DFT results

Crystal & Space group & System & Method & Remark & Result & measured \\
\hline
K2PbSnGeTe4 & Cm & - & DFT (PBEsol) & - & onset of the high-absorption region (α ≥ 10/μm) 1.210 eV; reflectivity R(λ = 589 nm) 40.58 %; index of refraction n for 589 nm light 3.937; index of refraction n for 193 nm light 1.089; k (193 nm) 1.761 & - \\
CoCu4Al7 & No. 35 & at 8 GPa & DFT (LDA) & - & DOS near EF (about ±0.4 eV) 0.386 states/eV per atom & - \\
Se & No. 4 & - & r2SCAN+D3(BJ) & doubtful & directional harmonic mean hole mass ⟨1/mh*⟩⁻¹ 0.426 mₑ & Se (trigonal, P3121): hole mass = 1.4 m_e (density-of-states) \\
Zr2CoPtCu2Sn2 & No. 115 & - & DFT (r2SCAN) & - & C33 181.4 GPa; C44 63.76 GPa; Poisson's ratio (Voigt–Reuss–Hill average) 0.380; longitudinal wave velocity of the polycrystalline aggregate 4.566 km s⁻¹; isotropic aggregate VS 2.007 km s⁻¹; Debye temperature from elastic constants 265.0 K & - \\
TaCo2 & No. 12 & - & DFT (r2SCAN) & doubtful: it relaxed to a cell whose proportions differ from the given one's by over 8% & DOS near EF (about ±0.2 eV) 0.533 states/eV per atom; spin polarisation of the electronic states near the Fermi level 14.32 %; largest atomic spin magnetic moment 1.605 μB & - \\
Sc3Au2Zn2Ge2 & No. 8 & - & hybrid DFT (HSE06) & - & DOS near EF (about ±0.2 eV) 0.399 states/eV per atom & - \\
Cd4Hg2SeTe5 & No. 8 & at 3 GPa & hybrid DFT (HSE06) & - & V/N 32.2 A^3/atom & - \\
HfZr3Pb2As2 & No. 156 & same cell size and shape as HfZr3Sb2As2 & DFT (PBEsol) & - & computed bandgap energy 0.00 eV & - \\